Relaxed structures from a DFT study of S on As's site at the Al core of the 30° Shockley partial in AlAs (F-43m)

They can include metastable forms and reference structures, such as a clean host or a free molecule. Learned potentials proposed many of the starting structures, and made any amorphous part.

The defect in the dipole's cell (Al288As287S, charge -1), relaxed in r2SCAN:
576
Lattice="21.4726 -19.6914 0.9582 20.3661 19.6914 -0.876 0 0 16.0645" pbc="T T T"
As 12.511 9.415 -0.38
Al 14.846 10.227 -0.257
Al 28.772 10.254 -0.309
As 17.216 6.139 -0.21
As 24.187 6.136 -0.177
Al 19.538 6.952 -0.175
Al 26.493 6.961 -0.229
As 19.516 9.411 -0.186
As 26.469 9.411 -0.231
Al 21.836 10.23 -0.179
As 14.873 12.694 -0.23
Al 17.208 13.505 -0.15
Al 24.161 13.515 -0.168
Al 24.256 3.681 -0.121
As 21.843 12.688 -0.14
As 17.269 15.966 -0.058
As 24.193 15.971 -0.087
Al 15.184 0.398 0.021
Al 19.604 16.802 -0.032
As 12.923 -0.441 0.059
Al 26.907 -2.865 0.223
Al 12.979 -2.897 0.258
As 29.341 -6.952 0.381
As 31.694 -3.6 0.374
Al 10.744 -6.252 0.467
Al 31.669 -6.09 0.473
As 10.738 -3.844 0.474
As 8.408 -7.003 0.604
Al 6.14 -2.872 0.737
Al 34.049 -2.833 0.835
As 6.211 -0.409 0.918
Al 3.954 0.425 0.973
As 41.245 -0.424 1.078
Al 38.957 0.408 1.14
As 34.21 -0.389 1.241
As 4.232 2.881 1.216
Al 6.604 3.664 1.294
As 6.653 6.137 1.379
Al 34.546 3.758 1.489
As 34.588 6.2 1.518
Al 9.001 6.925 1.545
As 32.247 2.997 1.597
Al 11.344 10.259 1.605
As 11.429 2.807 1.655
As 13.704 6.131 1.702
Al 29.955 7.002 1.655
As 29.946 9.443 1.67
Al 13.748 3.663 1.774
Al 27.731 3.691 1.824
As 20.709 6.135 1.84
As 27.665 6.145 1.766
Al 16.032 6.949 1.785
Al 23.023 6.953 1.832
As 16.02 9.413 1.764
As 22.995 9.408 1.825
Al 18.349 10.227 1.82
Al 25.309 10.229 1.787
As 25.304 12.679 1.824
As 30.077 -0.437 1.923
As 18.463 2.862 1.883
As 25.432 2.86 1.884
Al 20.775 3.677 1.898
As 18.365 12.688 1.859
Al 20.691 13.511 1.878
Al 23.065 16.808 1.944
As 9.534 -0.6 2.022
As 23.259 -0.421 2.035
Al 11.714 0.369 2.03
Al 18.612 0.407 2.033
Al 25.559 0.403 2.005
As 20.739 15.97 1.966
As 16.321 -0.417 2.062
As 18.728 -16.817 2.202
Al 21.056 -15.988 2.171
As 21.135 -13.527 2.248
Al 21.14 -6.148 2.247
As 21.082 -3.691 2.174
Al 16.431 -2.872 2.192
Al 23.396 -2.876 2.179
Al 16.532 -12.683 2.311
Al 23.465 -12.709 2.259
As 16.533 -10.232 2.331
As 23.488 -10.247 2.282
Al 18.848 -9.418 2.285
Al 25.819 -9.436 2.327
As 18.825 -6.963 2.263
As 25.81 -6.973 2.295
Al 14.182 -6.157 2.335
As 14.138 -3.706 2.273
As 28.095 -3.694 2.271
Al 30.417 -2.843 2.309
Al 32.211 0.651 2.303
Al 28.138 -6.155 2.365
As 30.493 -10.281 2.463
Al 11.9 -9.45 2.456
As 11.89 -7.016 2.475
As 32.838 -6.949 2.512
Al 9.564 -2.963 2.46
Al 7.248 -6.189 2.63
Al 35.182 -6.167 2.73
As 7.255 -3.752 2.705
As 35.239 -3.704 2.823
Al 37.593 -2.893 2.919
Al 7.52 0.383 2.91
As 2.818 -0.418 2.975
Al 0.537 0.417 3.035
As 37.807 -0.436 3.129
Al 35.513 0.365 3.231
As 7.801 2.829 3.303
As 35.658 2.849 3.448
Al 33.434 7.009 3.543
Al 10.18 3.582 3.599
As 10.177 6.076 3.583
As 12.511 9.415 3.637
Al 31.137 3.821 3.653
As 31.108 6.251 3.655
Al 12.505 6.933 3.687
Al 28.784 10.248 3.699
As 14.954 2.855 3.818
As 28.889 2.855 3.818
As 17.215 6.136 3.807
As 24.195 6.136 3.836
Al 19.537 6.95 3.842
Al 26.502 6.964 3.783
As 19.517 9.409 3.83
As 26.475 9.415 3.782
Al 14.845 10.23 3.762
Al 21.838 10.23 3.838
As 14.868 12.698 3.793
Al 24.167 13.515 3.848
As 21.955 2.858 3.914
Al 17.275 3.675 3.873
Al 24.26 3.68 3.889
As 21.847 12.689 3.876
Al 17.203 13.508 3.871
As 24.207 15.973 3.928
As 19.794 -0.417 4.045
As 26.688 -0.425 4.044
Al 15.125 0.399 4.048
Al 22.09 0.403 4.03
Al 28.987 0.377 3.966
As 17.258 15.969 3.969
Al 19.593 16.803 3.989
As 12.833 -0.435 4.102
As 22.204 -16.81 4.172
Al 17.595 -15.993 4.235
Al 24.547 -15.988 4.185
As 17.605 -3.693 4.202
As 24.575 -3.699 4.21
Al 19.908 -2.872 4.171
Al 26.894 -2.874 4.245
As 17.668 -13.53 4.302
As 24.622 -13.524 4.268
Al 19.986 -12.705 4.265
Al 26.964 -12.72 4.335
As 20.002 -10.244 4.29
As 26.994 -10.248 4.348
Al 15.376 -9.417 4.349
Al 22.324 -9.428 4.287
As 15.354 -6.968 4.333
As 22.307 -6.968 4.263
Al 24.631 -6.157 4.289
Al 17.66 -6.146 4.271
Al 12.962 -2.887 4.276
As 13.07 -10.247 4.441
Al 29.33 -9.434 4.449
As 29.343 -6.952 4.396
As 31.703 -3.594 4.382
Al 10.718 -6.179 4.484
Al 31.672 -6.087 4.487
As 10.683 -3.736 4.491
As 8.407 -7.001 4.616
Al 6.165 -2.886 4.751
Al 34.079 -2.858 4.834
As 6.311 -0.423 4.901
Al 32.276 0.669 4.893
Al 4.025 0.416 4.973
As 41.207 -0.423 5.108
Al 38.915 0.409 5.176
As 4.242 2.877 5.227
As 34.406 -0.446 5.27
Al 6.61 3.666 5.301
As 6.656 6.138 5.39
Al 34.565 3.76 5.474
As 34.598 6.203 5.526
As 32.276 3.004 5.641
Al 9.003 6.924 5.56
Al 11.343 10.26 5.621
As 11.409 2.802 5.675
As 13.698 6.124 5.72
Al 29.949 7.023 5.681
As 29.942 9.46 5.698
Al 13.739 3.653 5.794
Al 27.714 3.691 5.812
As 27.662 6.148 5.782
Al 16.028 6.945 5.801
Al 23.029 6.95 5.847
As 16.019 9.409 5.779
As 22.998 9.405 5.841
Al 18.348 10.224 5.836
Al 25.313 10.224 5.803
As 25.305 12.675 5.842
As 18.47 2.863 5.899
As 25.418 2.859 5.903
Al 20.784 3.677 5.915
As 20.714 6.134 5.856
As 18.367 12.685 5.873
Al 20.692 13.51 5.892
As 30.274 -0.365 5.962
Al 18.622 0.408 6.035
Al 25.531 0.401 6.033
As 20.744 15.97 5.977
Al 23.068 16.81 5.955
As 16.334 -0.418 6.052
As 23.238 -0.424 6.06
Al 11.638 0.367 6.1
As 18.736 -16.818 6.229
Al 21.06 -15.987 6.193
As 21.078 -3.692 6.194
Al 16.433 -2.873 6.201
Al 23.391 -2.878 6.198
As 21.137 -13.525 6.266
Al 16.537 -12.679 6.322
Al 23.465 -12.704 6.276
As 16.536 -10.229 6.348
As 23.492 -10.241 6.299
Al 18.849 -9.416 6.302
Al 25.823 -9.43 6.345
As 18.824 -6.961 6.282
As 25.82 -6.964 6.311
Al 14.185 -6.158 6.344
Al 21.138 -6.148 6.265
As 14.14 -3.708 6.277
As 28.121 -3.671 6.282
Al 30.446 -2.8 6.317
Al 28.149 -6.139 6.379
As 30.494 -10.283 6.48
Al 11.9 -9.447 6.456
As 11.891 -7.013 6.46
As 32.834 -6.948 6.529
Al 7.25 -6.199 6.65
Al 9.559 -2.972 6.565
As 7.249 -3.761 6.736
Al 35.177 -6.162 6.756
As 35.221 -3.697 6.863
Al 37.575 -2.884 6.944
As 9.584 -0.592 6.912
As 2.838 -0.415 6.961
Al 0.554 0.418 7.029
Al 7.417 0.403 6.976
As 37.75 -0.422 7.182
Al 35.457 0.433 7.31
As 7.78 2.843 7.322
As 35.658 2.892 7.47
Al 33.433 7.008 7.547
Al 10.17 3.579 7.623
Al 31.111 3.778 7.649
As 10.173 6.074 7.601
As 31.116 6.219 7.665
Al 12.502 6.933 7.703
As 12.51 9.415 7.653
Al 28.778 10.246 7.724
As 14.962 2.854 7.832
As 28.857 2.884 7.828
As 17.217 6.139 7.822
Al 26.502 6.955 7.8
As 19.517 9.41 7.846
As 26.473 9.407 7.802
Al 14.846 10.227 7.778
As 14.873 12.694 7.807
Al 29.029 0.434 7.915
As 21.959 2.858 7.937
Al 17.277 3.679 7.886
Al 24.268 3.679 7.914
As 24.194 6.134 7.857
Al 19.539 6.951 7.856
Al 21.838 10.23 7.852
As 21.844 12.688 7.892
Al 17.208 13.506 7.883
Al 24.162 13.514 7.863
As 24.193 15.97 7.944
As 26.732 -0.414 8.033
As 17.268 15.967 7.975
Al 19.603 16.803 8.001
As 12.923 -0.441 8.091
As 19.778 -0.416 8.067
Al 15.184 0.398 8.053
Al 22.077 0.401 8.055
As 22.211 -16.811 8.191
Al 24.553 -15.989 8.2
As 17.597 -3.69 8.22
As 24.584 -3.692 8.223
Al 19.903 -2.871 8.189
Al 17.605 -15.984 8.255
As 17.671 -13.522 8.317
As 24.625 -13.525 8.281
Al 19.989 -12.701 8.282
As 20.006 -10.241 8.306
Al 22.327 -9.425 8.304
As 22.312 -6.965 8.279
Al 24.636 -6.152 8.304
Al 17.655 -6.144 8.288
Al 12.979 -2.897 8.29
Al 26.905 -2.866 8.252
Al 26.967 -12.724 8.35
As 26.994 -10.252 8.364
Al 15.371 -9.417 8.363
As 15.346 -6.966 8.351
As 29.339 -6.954 8.413
As 31.687 -3.6 8.401
As 13.06 -10.24 8.455
Al 29.329 -9.435 8.464
Al 10.744 -6.253 8.499
Al 31.668 -6.089 8.504
As 10.738 -3.844 8.506
As 8.41 -7.009 8.637
Al 6.141 -2.873 8.768
Al 34.038 -2.826 8.863
As 6.212 -0.41 8.95
Al 3.955 0.425 9.005
As 41.244 -0.424 9.112
Al 38.957 0.41 9.17
As 4.233 2.881 9.249
As 34.198 -0.374 9.273
Al 6.605 3.665 9.326
As 6.653 6.138 9.412
Al 34.556 3.768 9.496
As 34.591 6.207 9.54
Al 9.001 6.926 9.578
Al 11.344 10.261 9.638
As 11.429 2.807 9.687
As 32.244 3.044 9.661
As 13.704 6.131 9.734
Al 29.958 7.004 9.691
As 29.947 9.445 9.717
Al 13.748 3.663 9.805
As 27.668 6.145 9.806
Al 16.032 6.948 9.817
As 16.021 9.412 9.796
Al 25.31 10.228 9.816
As 18.463 2.862 9.914
As 25.44 2.86 9.932
Al 20.776 3.678 9.929
Al 27.74 3.691 9.86
As 20.71 6.135 9.872
Al 23.024 6.953 9.862
As 22.996 9.408 9.856
Al 18.349 10.227 9.852
As 18.366 12.688 9.891
As 25.305 12.678 9.855
Al 20.692 13.511 9.909
As 30.085 -0.428 9.961
Al 25.565 0.402 10.034
As 20.74 15.971 9.998
Al 23.066 16.808 9.976
As 9.535 -0.601 10.052
As 16.321 -0.417 10.094
As 23.263 -0.42 10.068
Al 11.714 0.369 10.062
Al 18.612 0.407 10.064
Al 21.061 -15.987 10.213
As 21.083 -3.69 10.207
Al 16.431 -2.872 10.224
Al 23.398 -2.875 10.212
As 18.735 -16.817 10.251
As 21.138 -13.526 10.282
Al 16.536 -12.679 10.335
Al 23.466 -12.708 10.292
As 23.49 -10.245 10.315
Al 18.85 -9.416 10.316
As 18.826 -6.961 10.296
As 25.812 -6.97 10.328
Al 21.141 -6.146 10.279
As 14.138 -3.705 10.306
As 28.097 -3.689 10.302
Al 30.419 -2.838 10.337
Al 32.204 0.699 10.31
As 16.535 -10.229 10.361
Al 25.82 -9.434 10.36
Al 14.183 -6.157 10.367
Al 28.14 -6.151 10.397
As 30.494 -10.28 10.496
Al 11.901 -9.449 10.484
As 11.89 -7.014 10.509
As 32.837 -6.945 10.545
Al 9.564 -2.963 10.492
Al 7.249 -6.19 10.66
As 7.256 -3.753 10.736
Al 35.18 -6.158 10.763
As 35.232 -3.69 10.856
Al 37.591 -2.892 10.95
Al 7.521 0.383 10.941
As 2.82 -0.418 11.007
Al 0.539 0.418 11.067
As 37.803 -0.434 11.161
Al 35.51 0.363 11.257
As 7.802 2.829 11.335
As 35.629 2.849 11.48
Al 10.181 3.583 11.631
As 10.177 6.076 11.615
Al 33.439 7.014 11.56
Al 31.136 3.83 11.683
As 31.116 6.248 11.713
Al 12.506 6.934 11.719
As 12.512 9.416 11.668
Al 28.779 10.256 11.734
As 14.953 2.854 11.85
As 17.214 6.135 11.839
Al 26.496 6.969 11.812
As 26.472 9.419 11.815
Al 14.845 10.231 11.793
As 14.869 12.701 11.822
As 21.951 2.858 11.947
As 28.911 2.855 11.879
Al 17.273 3.675 11.904
Al 24.254 3.682 11.922
As 24.191 6.138 11.869
Al 19.537 6.95 11.873
As 19.517 9.409 11.862
Al 21.837 10.231 11.869
As 21.847 12.689 11.907
Al 17.205 13.508 11.901
Al 24.167 13.516 11.879
Al 28.99 0.374 12.003
As 17.259 15.97 11.999
As 24.208 15.974 11.959
Al 19.595 16.803 12.019
As 12.833 -0.435 12.135
As 19.793 -0.417 12.077
As 26.692 -0.421 12.079
Al 15.124 0.399 12.08
Al 22.089 0.402 12.061
As 22.21 -16.811 12.21
Al 24.552 -15.987 12.22
As 17.605 -3.694 12.234
As 24.579 -3.696 12.243
Al 19.908 -2.873 12.204
Al 17.587 -15.991 12.275
As 17.663 -13.53 12.332
As 24.624 -13.523 12.301
Al 19.985 -12.705 12.298
As 20.001 -10.245 12.322
Al 22.324 -9.427 12.32
As 22.309 -6.967 12.296
Al 24.633 -6.155 12.322
Al 17.66 -6.147 12.304
Al 12.962 -2.887 12.309
Al 26.899 -2.871 12.278
Al 26.965 -12.718 12.368
As 26.995 -10.246 12.38
Al 15.377 -9.418 12.379
As 15.353 -6.97 12.366
As 29.344 -6.948 12.429
As 31.699 -3.588 12.415
As 13.069 -10.245 12.473
Al 29.332 -9.431 12.482
Al 10.718 -6.178 12.516
Al 31.673 -6.085 12.52
As 10.682 -3.735 12.524
As 8.405 -6.995 12.65
Al 6.165 -2.885 12.782
Al 34.067 -2.846 12.866
As 6.313 -0.422 12.932
Al 32.262 0.692 12.9
Al 4.027 0.416 13.005
As 41.207 -0.422 13.139
Al 38.916 0.409 13.206
As 34.387 -0.414 13.307
As 4.246 2.877 13.26
Al 6.613 3.667 13.333
As 6.657 6.139 13.422
Al 34.561 3.754 13.503
S 32.276 3.039 13.644
As 34.568 6.186 13.557
Al 9.004 6.925 13.593
As 11.409 2.802 13.707
Al 29.936 7.034 13.717
As 29.939 9.466 13.732
Al 11.344 10.26 13.653
Al 13.739 3.653 13.826
Al 27.701 3.703 13.849
As 13.698 6.124 13.752
As 27.654 6.155 13.815
Al 16.028 6.945 13.832
As 16.02 9.41 13.81
Al 25.308 10.228 13.835
As 18.466 2.862 13.93
As 25.413 2.86 13.935
Al 20.778 3.678 13.946
As 20.71 6.135 13.887
Al 23.024 6.953 13.878
As 22.995 9.408 13.873
Al 18.348 10.225 13.867
As 18.368 12.686 13.904
As 25.303 12.678 13.875
Al 20.693 13.511 13.924
As 30.291 -0.33 14.007
As 20.744 15.97 14.008
Al 23.069 16.81 13.987
As 16.332 -0.419 14.084
As 23.235 -0.425 14.091
Al 11.637 0.367 14.132
Al 18.621 0.407 14.067
Al 25.526 0.402 14.064
Al 21.059 -15.986 14.226
As 21.077 -3.695 14.226
Al 16.432 -2.874 14.233
Al 23.39 -2.88 14.23
As 18.731 -16.818 14.261
As 21.136 -13.524 14.298
Al 23.466 -12.702 14.309
As 23.493 -10.239 14.331
Al 18.842 -9.425 14.334
As 18.82 -6.969 14.314
As 25.826 -6.956 14.344
Al 21.136 -6.152 14.297
As 14.139 -3.709 14.31
As 28.135 -3.652 14.316
Al 16.529 -12.698 14.353
As 16.525 -10.244 14.38
Al 25.825 -9.425 14.377
Al 14.185 -6.159 14.377
Al 28.157 -6.127 14.413
Al 30.468 -2.786 14.36
As 30.495 -10.281 14.512
Al 11.899 -9.447 14.489
As 11.89 -7.014 14.492
As 32.836 -6.946 14.561
Al 9.559 -2.971 14.598
Al 7.247 -6.193 14.682
Al 35.177 -6.158 14.783
As 7.248 -3.756 14.768
As 35.221 -3.69 14.887
As 9.584 -0.591 14.947
Al 37.578 -2.885 14.975
As 2.838 -0.415 14.992
Al 7.418 0.403 15.008
Al 0.555 0.417 15.06
As 37.753 -0.422 15.21
Al 35.46 0.419 15.356
As 7.781 2.843 15.355
As 35.616 2.884 15.499
As 10.173 6.074 15.633
Al 33.438 7.009 15.595
Al 10.171 3.579 15.655
Al 31.117 3.773 15.696
As 31.124 6.203 15.676
Al 12.503 6.933 15.735
As 28.868 2.881 15.84
As 14.961 2.853 15.865
Al 17.276 3.679 15.919
Al 29.019 0.43 15.962
As 21.951 2.857 15.966
As 19.775 -0.417 16.099
As 26.724 -0.412 16.063
Al 22.074 0.401 16.086
As 22.213 -16.811 16.22
Al 24.555 -15.988 16.23
Al 19.901 -2.873 16.221
Al 17.583 -15.985 16.277
As 24.625 -13.525 16.313
Al 19.984 -12.704 16.313
As 20.002 -10.244 16.338
Al 22.325 -9.426 16.336
As 22.312 -6.966 16.311
Al 24.636 -6.152 16.336
Al 17.654 -6.147 16.321
As 17.596 -3.692 16.251
As 24.585 -3.691 16.255
As 17.662 -13.526 16.351
Al 26.967 -12.724 16.382
As 26.995 -10.251 16.396
Al 15.37 -9.421 16.398
As 15.345 -6.97 16.383
As 13.059 -10.243 16.488
Al 29.33 -9.434 16.496
